First-principles data

MoRu₅CoAl₅ [I-4m2, #119] was studied in OFR2 (remark: doubtful: it includes the strain energy of another functional's geometry), where its formation energy from the elements equals -0.6 eV atom⁻¹.
Within rev-vdW-DF2, NiSiS₂Se [C2/m, #12] is found to have a formation energy from the elements of -0.5 eV atom⁻¹.
Within SCAN, Ga₂B₄N₅P [P3m1, #156] (remark: doubtful: it includes the strain energy of another functional's geometry) is found to have a formation energy from the elements of -0.5 eV atom⁻¹.
Within GAM, Cu3Al2InSe6 [C2] (remark: doubtful: it includes the strain energy of another functional's geometry) is found to have a formation energy from the elements of -0.1 eV atom⁻¹.
Within SevenNet-l3i5 (machine-learned potential), Co₅PdCu₂ [R3m, #160] is found to have a formation energy from the elements of 0.0 eV atom⁻¹.
Within r2SCAN meta-GGA, MgHg₂Zn₂Te₅ [R3m, #160] (R3m ordering, 36% unlike pairs) is found to have a formation energy from the elements of -0.5 eV atom⁻¹.
La₃Se₂S [Immm, #71] was studied in MACE-MPA-0 (machine-learned potential), where its formation energy from the elements equals -2.1 eV atom⁻¹.
ScSnCl5 [Immm] was studied in HSE06 hybrid DFT (remark: doubtful: it includes the strain energy of another functional's geometry), where its formation energy from the elements equals -1.7 eV atom⁻¹.
Within PET-OMat-S (machine-learned potential), MoNi4Cu [I422] is found to have a formation energy from the elements of 0.4 eV atom⁻¹.
ordered Ti₀.₈Zr₀.₂Se₂ [P-3m1, #164] was studied in r2SCAN+D3(BJ), where its formation energy from the elements equals -1.3 eV atom⁻¹.
Within GGA-PBEsol, ordered W₁.₅Mo₀.₅Si [Fmm2, #42] is found to have a formation energy from the elements of -0.2 eV atom⁻¹.
Within HSE06 hybrid DFT, Au₂InGaTe₄ [I-42m, #121] (remark: doubtful: it includes the strain energy of another functional's geometry) is found to have a formation energy from the elements of -0.3 eV atom⁻¹.
Within r2SCAN+rVV10, In₅MnPt₆ [Immm, #71] (remark: doubtful: it includes the strain energy of another functional's geometry) is found to have a formation energy from the elements of -0.5 eV atom⁻¹.
Within PET-OMAD-S (machine-learned potential), Sc₄AsS₄ [C2/m, #12] is found to have a formation energy from the elements of -1.9 eV atom⁻¹.
Within rev-vdW-DF2, NaAuH₂S₂ [Pm, #6] is found to have a formation energy from the elements of -0.4 eV atom⁻¹.
Within revTPSS, LaScCu₂Ni₂ [P-3m1, #164] (remark: doubtful: it includes the strain energy of another functional's geometry) is found to have a formation energy from the elements of -0.2 eV atom⁻¹.
Within vdW-DF2, K2MnI6 [Fm-3m] (remark: doubtful: it includes the strain energy of another functional's geometry) is found to have a formation energy from the elements of -1.3 eV atom⁻¹.
SnBiS [C2/m, #12] was studied in rev-vdW-DF2, where its formation energy from the elements equals -0.2 eV atom⁻¹.
NaYCl₂Br₂ [R3m, #160] was studied in r2SCAN meta-GGA, where its formation energy from the elements equals -2.2 eV atom⁻¹.
ordered Mg₀.₂Hg₀.₈S [P3m1, #156] (P3m1 ordering, 20% unlike pairs) was studied in r2SCAN-L (remark: doubtful: it includes the strain energy of another functional's geometry), where its formation energy from the elements equals -0.4 eV atom⁻¹.
Ga6AlAsSb6 [Imm2] was studied in GGA-PBEsol, where its formation energy from the elements equals -0.1 eV atom⁻¹.
Ru6CoNi3 [P4mm] was studied in SevenNet-l3i5 (machine-learned potential), where its formation energy from the elements equals 0.2 eV atom⁻¹.
Within DFT-LDA, La3Ni2S6 [I4/mmm] (remark: doubtful: it includes the strain energy of another functional's geometry) is found to have a formation energy from the elements of -1.6 eV atom⁻¹.
Within r2SCAN meta-GGA, ScCuO₃ [R-3c, #167] is found to have a formation energy from the elements of -2.1 eV atom⁻¹.
Within r2SCAN meta-GGA, Y₂Sn₃Si₂ [C2/m, #12] is found to have a formation energy from the elements of -0.4 eV atom⁻¹.
Within GGA-PBEsol, GaBPAs [Pmm2] is found to have a formation energy from the elements of -0.1 eV atom⁻¹.
Ba₃W₂O₉ [R-3m, #166] was studied in r2SCAN meta-GGA, where its formation energy from the elements equals -2.9 eV atom⁻¹.
Within PET-OMat-S (machine-learned potential), a two-dimensional crystal of ordered GeS₀.₅Se₀.₅ (remark: doubtful: it relaxed to a cell whose proportions differ from the given one's by over 8%) is found to have a formation energy from the elements of -0.2 eV atom⁻¹.
Within PET-MAD-S 1.6 (machine-learned potential), LaIrCu [Imma, #74] is found to have a formation energy from the elements of -0.5 eV atom⁻¹.
RuNiPtAl [F-43m, #216] was studied in MACE-MPA-0 (machine-learned potential), where its formation energy from the elements equals -0.2 eV atom⁻¹.
Within HSE06 hybrid DFT, Nb2PtNi3 [Pmm2] (remark: doubtful: it includes the strain energy of another functional's geometry) is found to have a formation energy from the elements of -0.4 eV atom⁻¹.
PuGe₃ [Pm-3m, #221] was studied in MACE-MPA-0 (machine-learned potential) (remark: not the ground state), where its formation energy from the elements equals -0.4 eV atom⁻¹.